PBEsol predicts that ZrTa2Rh9 [P-3m1] has a bulk elastic modulus of 274 GPa.
PBEsol predicts that ordered Ta2.5Nb0.5Rh [No. 115] has a bulk elastic modulus of 238 GPa.